Computed values

Task: estimate the DFT (r2SCAN) result for VAl2 (I41/amd).
Answer: calculated band gap 0.00 eV